chromium palladium arsenide (CrPdAs) in Pnma, no. 62, (001) facet, 15.1 Å film | vdW-DF (remark: doubtful: it includes the strain energy of another functional's geometry) | surface energy σ 1.00 J/m²
anti-CdCl2-type diyttrium carbide, (10-11) facet, 12.2 Å film | DFT-r2SCAN | surface energy σ 1.25 J/m²
Pt2Cu5Ge in Pbam, (100) surface, 10.5 Å film | DFT-HSE06 (remark: doubtful: it includes the strain energy of another functional's geometry) | surface energy σ 1.53 J/m²
MoPAs in Cmc21, no. 36, (010) facet, 11.5 Å film | DFT (LDA) (remark: doubtful: it includes the strain energy of another functional's geometry) | surface energy σ 1.38 J/m²
Y6Bi3TeSe2 in C2/m, (010) surface, 6.4 Å film | PET-OMat-S (machine-learned potential) | surface energy σ 0.89 J/m²
barium copper phosphide (BaCu2P2) in P4/nmm, no. 129, (100) facet, 6.3 Å film | r²SCAN+D3(BJ) | surface energy σ 0.99 J/m²
Cd3S2Se in Fdd2, no. 43, (010) facet, 6.3 Å film | SevenNet-l3i5 (machine-learned potential) | surface energy σ 0.33 J/m²
Ba3SiI2 in Fddd, no. 70, (010) facet, 10.4 Å film | PET-OMAD-S (machine-learned potential) | surface energy σ 0.23 J/m²
bismuth indium telluride (Bi3InTe6) in Cmc21, no. 36, (010) facet, 7.6 Å film | SCAN+rVV10 (remark: doubtful: it includes the strain energy of another functional's geometry) | surface energy σ 0.25 J/m²
Sc2NiIn2Sn4 intermetallic in Cmmm, no. 65, (100) facet, 8.5 Å film | DFT-r2SCAN | surface energy σ 0.94 J/m²
Rh3Pt intermetallic in P63/mmc, no. 194, (0001) facet, 8.8 Å film | DFT-r2SCAN | surface energy σ 1.99 J/m²
strontium gold tin selenide (SrAu2SnSe4) in I222, no. 23, (010) facet, 15.8 Å film | PET-MAD-S 1.6 (machine-learned potential) | surface energy σ 0.27 J/m²
La3RhIn3Sn2 intermetallic in P-62m, no. 189, (10-10) facet, 19.9 Å film | r²SCAN+SOC (remark: doubtful: it includes the strain energy of another functional's geometry) | surface energy σ 0.78 J/m²
Y2GaSi2 in Immm, (100) surface, 8.0 Å film | DFT-PBEsol | surface energy σ 1.46 J/m²
barium platinum silicide (BaPt4Si4) in I4/m, no. 87, (100) facet, 16.9 Å film | DFT-HSE06 (remark: doubtful: it includes the strain energy of another functional's geometry) | surface energy σ 1.30 J/m²
Nb5Pd4Au intermetallic in P4/mmm, no. 123, (110) facet, 5.9 Å film | PET-MAD-S 1.6 (machine-learned potential) | surface energy σ 2.45 J/m²
scandium manganese carbide (Sc3MnC3) in Cmcm, no. 63, (001) facet, 4.7 Å film | DFT-r2SCAN | surface energy σ 1.50 J/m²
Sr2Pt2In intermetallic in C2/c, no. 15, (010) facet, 5.9 Å film | DFT-HSE06 (remark: doubtful: it includes the strain energy of another functional's geometry) | surface energy σ 0.91 J/m²
TiNbMoZn intermetallic in P4mm, no. 99, (110) facet, 9.2 Å film | SevenNet-l3i5 (machine-learned potential) | surface energy σ 1.67 J/m²
palladium nickel antimonide (Pd3NiSb8) in R-3, no. 148, (0001) facet, 3.7 Å film | DFT (LDA) (remark: doubtful: it includes the strain energy of another functional's geometry) | surface energy σ 0.67 J/m²
strontium copper germanide (SrCuGe) in I41md, no. 109, (110) facet, 12.1 Å film | PET-OMat-S (machine-learned potential) | surface energy σ 0.70 J/m²
Pd8InGa2 intermetallic in Immm, no. 71, (001) facet, 12.1 Å film | DFT-HSE06 (remark: doubtful: it includes the strain energy of another functional's geometry) | surface energy σ 1.38 J/m²
aluminum vanadium oxide (Al2VO5) in Cmcm, no. 63, (001) facet, 9.6 Å film | N12 (remark: doubtful: it includes the strain energy of another functional's geometry) | surface energy σ 0.83 J/m²
hafnium zirconium titanium nitride (HfZrTi2N4) in R-3m, no. 166, (11-20) facet, 4.7 Å film | DFT-r2SCAN | surface energy σ 2.99 J/m²